Computed values

Q: What does DFT (r2SCAN) give for substitutional Zn on an Si site near the amorphous SiO$_{2}$/amorphous InGaZnO$_{4}$ interface (4-coordinated site (all O) in amorphous SiO$_{2}$, 5.3 Å away from interface 1) (remark: one site in one model; one charge is only metastable; the same calculation in HSE06 missed its lab check)?
A: The (-1/-2) charge transition level above the VBM of amorphous InGaZnO$_{4}$ is 1.94 eV.